When cubic niobium monoxide (Pm3̄m, #221) is calculated with optB88-vdW, the mean density of states in a window of roughly ±0.2 eV centred on EF is 0.384 states/eV per atom. We ran GGA-PBEsol on the tetragonal Mg₂Sc₂Co(110) surface (I4/mmm, #139) (8.8 Å film) and found that its work function is 3.5 eV.